* MoSe2 on CdPSe3: r²SCAN+rVV10 with HSE06 band edges (remark: this method failed a lab check: barrier for holes) valence-band edge of the bottom layer above that of the top layer -0.607 eV
* Th2N2Te (101) (I4/mmm)/MoO3 (100) (Pnma) stack, lattice match 2: r²SCAN+rVV10 with HSE06 band edges valence-band edge of the film above that of the substrate 3.26 eV, conduction-band edge of the film above that of the substrate 2.11 eV
* Co2Si (001) (Pnma) on a Ca4Bi2O (001) (I4/mmm) substrate: r²SCAN+rVV10 (remark: this method failed a lab check: work of separation) interfacial work of separation 1.51 J m-2
* Na (100) (Im-3m) contact on UO3 (100) (Pm-3m): r²SCAN+rVV10 with HSE06 band edges (remark: this method failed a lab check: a barrier's change between two metals on one substrate) ΦBn 0.318 eV, ΦBp 2.02 eV